Simulation summary

rev-vdW-DF2 run on surface step SiCl2CH3(ads) → SiClCH3(ads) + Cl(ads) on CsCl-structured RuSi(110) with mixed Ru/Si termination (remark: not checked against measurements) finished: reaction energy (each species adsorbed separately) = 0.47 eV
HSE06 at r2SCAN's lattice run on gallium(III) arsenide, Be–As complex (Be_{Ga}–As_{Ga}), Cs geometry, charge q = -1 finished: mean distance from Be to 4 As neighbours (for the defect's Be, 64-site cell, one k-point) = 2.292 Å
HSE06-D3(BJ)//r2SCAN+rVV10 run on Ge(100)-(2×1):H with one H per dimer atom, etch step (*Ge)2(*GeH)GeH + H2O(g) → (*Ge)2(*GeH)Ge(OH) + H2(g) (H2O replacing H), computational cell spanning 1.28 nm² in the surface plane (remark: its k-points omit Γ, so the gap may be too wide) finished: calculated gap of the thin slab with its surface states (before the step) = 1.74 eV, highest occupied level of the slab (before the step, relative to vacuum) = -5.12 eV, lowest unoccupied level of the slab (before the step, relative to vacuum) = -3.38 eV, calculated gap of the thin slab with its surface states (at the transition state) = 1.73 eV, calculated gap of the thin slab with its surface states (after the step, with any gaseous product gone) = 1.75 eV, highest occupied level of the slab (after the step, with any gaseous product gone, relative to vacuum) = -5.14 eV
RPBE//rev-vdW-DF2 run on dissociation of adsorbed CH2NCH into CHNCH* and H* on Si-terminated CoSi2(111) finished: activation barrier from the adsorbed reactant = 0.45 eV
B2GP-PLYP-D3(BJ)//ωB97X-D3(BJ) run on gas-phase dissociation Al(tBu) → Al + tBu (remark: not checked against measurements) finished: bond dissociation energy at 0 K = 2.43 eV
r2SCAN run on alpha-tellurium dioxide [P41212, no. 92], substitutional Si on the O site (Si_{O}) (remark: this charge state isn't settled) finished: distance from the Si atom to its nearest neighbour, O (charge +4) = 1.62 Å, displacement of the Si atom from the lattice site (charge +4) = 1.71 Å, distance from the Si atom to its nearest neighbour, O (charge +1) = 1.60 Å, displacement of the Si atom from the lattice site (charge +1) = 1.88 Å, distance from the Si atom to its nearest neighbour, O (charge 0) = 1.60 Å, displacement of the Si atom from the lattice site (charge 0) = 1.91 Å
a mean-field microkinetic model on RPBE//rev-vdW-DF2 (worse than guessing on published processes) run on Mo thermal ALD on Mo(110) with MoOCl3 as the precursor and SiH4 as the co-reactant, doses: 10 Pa for 2 s then 100 Pa for 10 s, with 5 s purges (remark: this model missed its lab check; some by-products' volatility is assumed; saturation is unsure, as dense layers rebuild the surface; self-limited growth, with solid MoSi2 favoured) finished: net Mo growth per cycle (100 °C) = 1.4 atoms/nm², net Mo growth per cycle (200 °C) = 1.2 atoms/nm²
PBEsol ΔSCF on r2SCAN+rVV10 geometries run on OH-terminated m-HfO2(-111) (terminal OH: 2.3 nm⁻², bridging OH: 2.3 nm⁻²), surface Hf atom (bonded to 6 O, and to Cl of the adsorbate; 1.6 Å below the adsorbate-free surface's top heavy atom; one of 2 alike) beside reacted SOCl2 (split into ClOS (on Hf and O) and Cl (on Hf)), coverage 0.76 × 10¹⁴ cm⁻² (remark: its lab check passed, but had no case like this; its calibration, in a metal, may not carry over; other products may be lower; less sure for a transition metal in a compound) finished: core-level Hf 4f7/2 binding energy (from the vacuum level of the adsorbate-free surface, calibrated to one measured line) = 21.15 eV
r2SCAN+rVV10 run on amorphous silicon oxycarbide with 9% C and no H (modelled as Si42C10O64), one He atom, at one cell's bottleneck, in a ring of 6 Si, 1 C and 5 O atoms, centred 1.78 Å from the nearest atom of the undisturbed glass, closest contact He to O 2.16 Å (remark: not checked against measurements; the glass is a bond-switching model) finished: barrier to permeation (highest point of the easiest path through the glass, relative to the free gas) = 0.67 eV, barrier to diffusion (highest point of the easiest path through the glass, relative to the lowest site) = 0.72 eV, zero-point correction to the barrier to permeation = 0.06 eV
DD-r2SCAN run on wurtzite GaN [P63mc], As on N's site next to As on N's site, in its lowest form at each charge (remark: not checked against measurements) finished: lowest principal value of the elastic dipole (positive if it expands the crystal) (charge +2, Fermi level at the valence band top) = 25.2 eV, middle principal value of the elastic dipole (positive if it expands the crystal) (charge +2, Fermi level at the valence band top) = 47.9 eV, highest principal value of the elastic dipole (positive if it expands the crystal) (charge +2, Fermi level at the valence band top) = 51.3 eV
r2SCAN+rVV10 + SOC run on copper ad-atom on a single freestanding sheet of 2H-phase MoS2 (remark: depends on the cell's size; such values missed their lab check) finished: transition level above valence band (0/-1) = 2.15 eV, transition level below conduction band (0/-1) = -0.42 eV, transition level relative to the vacuum level (0/-1) = -3.97 eV
HSE06 on r2SCAN geometries run on a-In–Ga–Zn–O with cation ratio In:Ga:Zn = 1:1:2, O atom (bonded to 1 Ga and 2 Zn; 3.43 Å from the defect) at an O vacancy holding one H (charge -1; as H on metal; the missing O was bonded to 2 In and 2 Zn; nearest metals In at 1.7 Å, Zn at 1.9 Å, Zn at 2.0 Å, Zn at 2.6 Å and Zn at 3.3 Å) (remark: such values missed their lab check; a learned potential made the glass; it may ionize in a larger cell; metals trap two of the electrons, and in HSE06 such forms are almost never as stable as charge +1; includes a lasting rearrangement of the glass) finished: quadrupole coupling C_Q of ¹⁷O = 4.31 MHz
r2SCAN run on added Co atom in a-Si2N2O, q = +1, mean over supercells (remark: a learned potential made the glass; the guest binds to a flaw of the glass in some cells) finished: Bader charge of Co (at the start of migration) = 0.72 e, net spin moment (at the start of migration) = 2 μB, distance from Co to its nearest atom (at the start of migration) = 1.99 Å, strain energy of the glass (at the start of migration) = 0.55 eV
RPBE//rev-vdW-DF2 run on AlH(N(CH3)2)2 adsorbed on Al-terminated Al3Ta(110) (remark: the same calculation in rev-vdW-DF2 missed its lab check) finished: adsorption energy (negative if bound) = -1.71 eV, formation energy (against Al(s), CH4(g), NH3(g) and H2(g)) = 2.85 eV
scalar-relativistic r2SCAN run on isolated neutral Te–W diatomic system, lowest electronic state found, classical scattering, repulsive part of the potential, Te projectile on a stationary W target, lab-frame energy (remark: not checked against measurements) finished: nuclear stopping cross section (at 169 eV) = 472 eV Å², nuclear stopping cross section (at 508 eV) = 911 eV Å², nuclear stopping cross section (at 1694 eV) = 1730 eV Å², nuclear stopping cross section (at 5082 eV) = 2920 eV Å²
HSE06 on r2SCAN+rVV10 geometries run on a free-standing (001) film of 2 cation layers cut from polar orthorhombic (Pca21) Hf0.5Zr0.5O2, polar axis c, Hf and Zr in alternate planes, with 2 H2O taken up on each face per 26 Å² cell (remark: not checked against measurements; it may have no barrier to the lower form; sensitive to the arrangement of H; only metastable; the k-mesh can miss a band edge) finished: electron affinity (from the bulk band edge, polarization's positive face) = 0.57 eV, electron affinity (from the bulk band edge, polarization's negative face) = 0.94 eV